First-principles data

Sn5In3Li3 (space group P-43m)
functional: HSEsol
enthalpy of formation: -0.22 eV atom⁻¹

BiCu8 (space group P-31m), nonmagnetic calculation
functional: optB86b-vdW
calculated density: 9.78 g/cm³
D(E_F): 0.309 per eV per atom

WCo3N5 (space group P3m1)
functional: r2SCAN
calculated density: 7.78 g/cm³
ΔE vs. competing phases: 129 meV/atom
cohesive energy: 5.15 eV atom⁻¹
D(E_F): 0.28 per eV per atom

Fe5AgO8 (space group P4332)
functional: r2SCAN linear response
θ_CW (linear response): -1167 K
MFA Curie temperature from linear-response J_ij: 1219 K
linear-response spin-wave stiffness constant: 1184 meV Å²

Rh2SbTe6 (space group R-3), no spin
functional: r2SCAN+rVV10
enthalpy of formation: -0.35 eV atom⁻¹

GaGeTe (space group R-3m)
functional: vdW-DF3-opt2
calculated density: 5.32 g/cm³
ΔE vs. competing phases: 1 meV/atom
D(E_F): 0.01 per eV per atom
lab value: density = 5.46 g/cm³ (rhombohedral, calculated from lattice parameters, X-ray)

TiCuSbS4 (space group P3m1)
functional: r2SCAN+rVV10
enthalpy of formation: -0.76 eV atom⁻¹

IrHfBa2O6 (space group P-3m1)
functional: r2SCAN
volume per atom: 14.1 Å³/atom

GaMn2Li2Te5 (space group P1), (010) face
functional: r2SCAN
surface formation energy: 0.34 J m-2

Pt5CuIn4 (space group Pmm2)
functional: BEEF-vdW
volume per atom: 19.0 Å³/atom

Mg3CaS4 (space group I-42m)
functional: r2SCAN
calculated smallest valence-to-conduction band separation at the same k-point: 4.03 eV

GaRhYSb3 (space group P-3m1)
functional: r2SCAN+rVV10
enthalpy of formation: -0.67 eV atom⁻¹